Simulation summary

compound, symmetry, case, method, out-of-plane strain normal to (001) [%]
PbSn4Se5, I4/mmm, (001)-plane biaxial strain: -1.6%, DFT-PBEsol, 0.266
Sc6HgAlC2, P4/mmm, (001)-plane biaxial strain: -0.75%, DFT-PBEsol, 0.371
MgSb2O6, P42/mnm, +1.5% biaxial strain in the (001) plane, DFT-PBE, -0.808
Hf2TiSiO8, I-4m2, (001)-plane biaxial strain: +1%, DFT (LDA), -0.634